Simulation summary

formula & space group & case & method & remark & result \\
\hline
Rb4CaBr6 & R-3c & (01-12) surface, ending in half a plane of Rb over Br & r2SCAN+rVV10 & - & half the trace of the surface stress tensor (tensile positive) 0.1 N/m \\
InAl4Sb5 & Imm2 & O on Sb's site, site 2b at 0 0.5 0.22 & HSE06 & - & (+1/-1) transition level above the valence band 0.42 eV; (+1/-1) transition level below the conduction band 1.18 eV \\
Sr$_3$In$_2$P$_4$ & #58 & C at the P position (CP), 4g position, fractional coordinates 0.24, 0.57, 0, growth environment where the defect forms most readily & r2SCAN+rVV10 with HSE06 band edges & - & midgap formation energy 3.12 eV \\
AgCd$_2$AlTe$_4$ & #121 & Ag-on-Cd antisite (AgCd) & r2SCAN+rVV10 with HSE06 band edges & - & number of unpaired electrons in the 0 charge state 1; number of unpaired electrons in the -1 charge state 0.00 \\
NdP$_5$ & #11 & (0 1 0) facet, top layer P, then P, P and P, from the bulk band edges & r²SCAN & 4f levels left out & VBM depth below vacuum 5.16 eV \\
WO(SO4)2 & P21/c & (100) surface, ending in O over O & r2SCAN+rVV10 & - & energy per unit area to cleave the crystal 15.8 meV Å⁻²; half the trace of the surface stress tensor (tensile positive) 0.0 N/m \\
pyrochlore yttrium dititanate & - & (1 1 0) facet, top layer a half layer of YTi, then 2 O, from the bulk band edges & r²SCAN & - & VBM depth below vacuum 6.31 eV \\
CsNaTiO$_3$ & #63 & Ba at the Cs position (BaCs) & DD-RSH-CAM & further charges may be stable & (+1/0) donor level above the valence band 5.34 eV; (+1/0) donor level below the conduction band 1.85 eV \\
Ba$_2$AgSi$_3$ & #70 & (0 1 0) facet, top layer Ag (out of AgSi$_2$), then Si, 2 Si (out of AgSi$_2$), 4 Ba, AgSi$_2$, Si, Si, AgSi$_2$ and 4 Ba & r²SCAN & - & half the trace of the surface stress tensor (tensile positive) 0.3 N/m \\
Zn$_8$Se$_7$S & #216 & - & r²SCAN & - & volume per atom 22.3 Å³ per atom \\
Hf$_3$GeO$_8$ & #121 & Hf-on-Ge antisite (HfGe) & HSE06 & - & (+2/0) transition level above the valence band 0.68 eV; (+2/0) transition level below the conduction band 5.71 eV \\
Tb$_3$Al$_2$ & #136 & (1 0 0) facet, top layer 2 Al, then Tb & r²SCAN & - & electron work function 3.36 eV \\